Calculations on defect chalcopyrite CdGa2Te4 (I-4, #82) with G0W0 with the Wannier-Mott model (from r²SCAN) yield a G0W0-BSE energy of the first direct exciton of 2.26 eV.
Calculations on TlBiO2 (P2/c) with G0W0 with the Wannier-Mott model (from r²SCAN) yield a G0W0-BSE energy of the first direct exciton of 2.07 eV.